DFT results

transition-state theory on rev-vdW-DF2//r2SCAN+rVV10 gives the reaction Mo(cht)(CO)3 → Mo(cht)(CO)2* + CO (Mo(cht)(CO)3 = tricarbonyl(cycloheptatriene)molybdenum) at a full inhibitor layer of acetic acid (bound by AcOH + OH* → C2H3O2* + H2O; 3.4 per nm²), less one molecule per cell, on amorphous SiO2 surface bearing 4.1 OH groups per nm² (in-plane cell area 1.45 nm², pressure of the gas 10 Pa) (remark: not checked against measurements; from a constrained structure, not a true saddle; one patch of a glass that a learned potential made; the slab has a lower form; with estimated vibrations) a log10 of the net rate per site in s⁻¹, ignoring competing reactions (150 °C) of -20.9, a log10 of the net rate per site in s⁻¹, ignoring competing reactions (250 °C) of -17.1 and a log10 of the net rate per site in s⁻¹, ignoring competing reactions (350 °C) of -14.6.